First-principles data

We ran PET-OMat-S (machine-learned potential) on trigonal MnFeCo (space group P3m1) and found that its shear modulus (Hill average) is 124.4 GPa, its Young's modulus (Hill average) is 306.5 GPa, its elastic constant C11 is 400.4 GPa, its elastic constant C12 is 107.0 GPa, its elastic constant C13 is 55.78 GPa and its elastic constant C33 is 476.3 GPa.

When monoclinic GaAlSbAs (space group Pm) is calculated with PBE, the shear modulus (Hill average) is 32.46 GPa, the Young's modulus (Hill average) is 80.98 GPa, the highest zone-centre vibration of the computed cell is 333.6 cm⁻¹, the energy of mixing from GaAlSb2 and GaAlAs2 in the R3m structure is 32.65 meV/atom, the Poisson's ratio (Hill average) is 0.247 and the Vickers hardness (empirical estimate) is 4.901 GPa.

We ran PET-OMat-S+D3(BJ) (machine-learned potential) on monoclinic HfZrP2Cl2 (space group Pm) and found that its shear modulus (Hill average) is 21.91 GPa, its Young's modulus (Hill average) is 53.95 GPa and its Poisson's ratio (Hill average) is 0.232.

We ran PET-MAD-S 1.6 (machine-learned potential) on orthorhombic TaNbP2 (space group Imm2) and found that its shear modulus (Hill average) is 97.80 GPa, its Young's modulus (Hill average) is 246.2 GPa, its Poisson's ratio (Hill average) is 0.259, its longitudinal speed of sound in a polycrystal is 5.846 km/s, its transverse speed of sound in a polycrystal is 3.335 km/s and its elastic Debye temperature is 439.3 K.

When trigonal Ti3Nb3Al2C4 (space group P-3m1) is calculated with PET-OMat-S (machine-learned potential), the shear modulus (Hill average) is 120.0 GPa, the Young's modulus (Hill average) is 291.6 GPa, the elastic constant C11 is 330.4 GPa, the elastic constant C12 is 89.80 GPa, the elastic constant C13 is 97.86 GPa and the elastic constant C33 is 304.3 GPa.

When orthorhombic MgCoF4 (space group Cmmm) is calculated with PET-OMat-S (machine-learned potential), the shear modulus (Hill average) is 36.57 GPa and the Young's modulus (Hill average) is 97.34 GPa.

We ran PBEsol on rhombohedral In4AlAs5 (space group R3m) and found that its shear modulus (Hill average) is 27.57 GPa, its Young's modulus (Hill average) is 71.45 GPa, its elastic constant C11 is 99.54 GPa, its elastic constant C12 is 41.45 GPa, its elastic constant C13 is 33.14 GPa and its elastic constant C33 is 110.3 GPa.

When rhombohedral B2NP (space group R3m) is calculated with PBEsol, the shear modulus (Hill average) is 189.5 GPa, the Young's modulus (Hill average) is 443.0 GPa, the elastic constant C11 is 448.4 GPa, the elastic constant C12 is 97.08 GPa, the elastic constant C13 is 78.62 GPa and the elastic constant C33 is 616.0 GPa.